A Zn atom (bonded to 4 O; 3.01 Å from the defect) at interstitial H (charge -1; as H on metal; nearest metals Zn at 1.6 Å, In at 2.5 Å, Zn at 2.7 Å, Zn at 3.0 Å and In at 3.1 Å) in InGaZnO4 (amorphous, low density, 4.75 g/cm³) was studied in r²SCAN (remark: such values missed their lab check; a learned potential made the glass; usually not the lowest form at this charge; includes a lasting rearrangement of the glass), where its ⁶⁷Zn C_Q equals 17.8 MHz and its quadrupole asymmetry parameter η equals 0.35.